Compound	Symmetry	System	Functional	Remark	Result
Ga1 Rh2 Sc4	R-3m	-	DFT (r2SCAN)	-	near-Fermi-level density of states (DOS, window half-width ≈ 0.2 eV) 0.522 states/eV per atom
LaPdGa	P31m	Zn substituting for Ga, 1 in 9	DFT (r2SCAN)	-	substitution energy 0.5 eV
Al3 Ge1 Mn1 Si1 Y3	P-6	-	WC	-	near-Fermi-level density of states (DOS, window half-width ≈ 0.4 eV) 0.509 states/eV per atom; spin polarization around the Fermi energy -46.57 %; largest on-site spin moment 1.904 μB; MAE (positive for easy axis) -0.031 meV per atom; K_u -0.267 MJ/m³; orbital magnetic moment of the most magnetic element 0.046 μB
hexagonal Co3N	-	Ge_Co defect, 1 in every 18 substituted	DFT (r2SCAN)	doubtful	substitution energy 0.9 eV
1T-SiTe2	-	C_Si defect, 1 in every 9 substituted	HSE06+D3(BJ)	-	near-Fermi-level density of states (DOS, window half-width ≈ 0.4 eV) 0.306 states/eV per atom
Ga1 In3 Se3 Te1	Pm	-	PET-OMat-S+D3(BJ) (machine-learned potential)	-	B_0 27 GPa
Co4 Ir1 Rh2	C2/m	Ag_Rh defect, 1 in every 10 substituted	DFT (r2SCAN)	doubtful: it includes the strain energy of another functional's geometry	substitution energy 1.1 eV
As2 Cu1 Lu1 (100)	P4/nmm	thickness t = 3.8 Å	r2SCAN+SOC	doubtful	E_vac − E_F 4.4 eV
La3 Sc1 Se8 Y3	R-3m	Va_La^{0} defect, 30-site supercell	hybrid DFT (HSE06)	-	near-Fermi-level density of states (DOS, window half-width ≈ 0.4 eV) 0.325 states/eV per atom
Ag1 Cl6 Cr1 Rb2	R-3	Br_Cl defect, 1 in every 18 substituted	DFT (LDA)	-	total spin magnetic moment of the cell 9 μB; largest on-site spin moment 2.841 μB
MgZrSe2	P63/mmc	(10-10) surface, 9.6 Å film	DFT (r2SCAN)	-	surface energy 1.1 J/m^2
Pt5In	Cmmm	(010) surface, 6.0 Å film	optB88-vdW	-	E_vac − E_F 5.7 eV
Cu1 Ti3 Zn2 (110)	P4/mmm	thickness t = 7.8 Å	DFT (r2SCAN)	-	E_vac − E_F 4.0 eV
Hf2 Pt2 S3 Se5	Cm	-	HSE06+D3	-	volume per atom 22 Å³/atom
NiAs-type CoSb	P63/mmc	Ga substituting for Sb, 1 in 16	PBEsol+DMFT	-	largest persistent d-electron local moment in the paramagnet 0.152 μB; maximum instantaneous local moment of a d shell 1.372 μB
As1 Ga3 P2	Pmn2_1	Va_Ga^{0} defect (next to 3 As and 1 P), pure-element reservoirs, 24-atom supercell	SevenNet-l3i5 (machine-learned potential)	-	defect formation enthalpy ΔH_f 2.5 eV
Au4 Cu4 In1	I4/m	-	DFT (r2SCAN)	-	enthalpy of formation 0.0 eV/atom
Ba1 Ni2 Si1	-	slab model of the (100) surface, about 10 Å thick, with lanthanum in place of the outermost barium	DFT-PBEsol	-	E_vac − E_F 3.5 eV
K4Cu2AsSb	Amm2	neutral As-on-Cu antisite, 32-atom cell, from the pure elements	r2SCAN+D3(BJ)-ATM	doubtful: it includes the strain energy of another functional's geometry	defect formation enthalpy ΔH_f 0.0 eV
Ba1 Ca2 Mg1 Se4	Cmcm	As_Se defect (next to 4 Ca), 1 in every 16 substituted	B1WC	-	computed largest E_g near the Fermi energy 1.365 eV; computed energy separation between the highest filled and lowest empty states 1.365 eV; total spin magnetic moment of the cell 1 μB; largest on-site spin moment 0.321 μB
Cu1 Ga1 Y4 Zn2 (11-20)	R-3m	thickness t = 12.4 Å	DFT (r2SCAN)	-	⟨d_NN⟩ 2.966 angstrom; slab thickness between the outermost nuclei 10.04 angstrom; minimum nearest-neighbour distance 2.797 angstrom
Al1 C2 Ge1 Nb4 (11-20)	P-6m2	thickness t = 6.3 Å	DFT (r2SCAN)	doubtful	near-Fermi-level density of states (DOS, window half-width ≈ 0.2 eV) 0.494 states/eV per atom
InGa3P2As2	Amm2	Sn substituting for As, 1 in 8	hybrid DFT (HSE06)	-	computed largest E_g near the Fermi energy 0.598 eV; computed energy separation between the highest filled and lowest empty states 0.000 eV
Ca1 Cu4 Mg2 (100)	I4/mmm	thickness t = 16.4 Å	hybrid DFT (HSE06)	doubtful: it includes the strain energy of another functional's geometry	surface energy 1.1 J/m^2
Ba1 Ga1	P6_3/mmc	Ga_i^{0} defect, 24-site supercell	HSEsol	doubtful	near-Fermi-level density of states (DOS, window half-width ≈ 0.4 eV) 0.653 states/eV per atom
Sc2CoAl3	P63/mmc	(10-10) surface, 13.6 Å film	DFT-PBEsol	-	surface energy 1.6 J/m^2
As2 W1	Cmc2_1	-	DFT (r2SCAN)	-	lattice parameter a 3.299 angstrom; b 11.73 angstrom; unit-cell edge length c 5.308 angstrom; ρ_calc 10.79 g/cm^3; ⟨d_NN⟩ 2.464 angstrom; minimum nearest-neighbour distance 2.401 angstrom
In1 Pd3	P6_3/mmc	In_Pd^{0} defect, 24-site supercell	rev-vdW-DF2	-	near-Fermi-level density of states (DOS, window half-width ≈ 0.4 eV) 0.489 states/eV per atom
Al2 In1 S8 Sr2 V1	P-42m	-	DFT-PBEsol	doubtful: the gap is so narrow that the bands may be inverted	hole conductivity effective mass (directional harmonic mean) 0.997 m₀
Ta3Mo2	I4/mmm	(110) surface, 6.8 Å film	r2SCAN+SOC	-	near-Fermi-level density of states (DOS, window half-width ≈ 0.2 eV) 0.852 states/eV per atom
O7 P2 V1	P2_1	Nb_V defect, 1 in every 4 substituted	DFT (r2SCAN)	-	total spin magnetic moment of the cell 4 μB; largest on-site spin moment 1.228 μB
Co1 Nb1 Te2	Cmce	2D form, 1 ML	HSE06+D3(BJ)	doubtful: it includes the strain energy of another functional's geometry	enthalpy of formation -0.1 eV/atom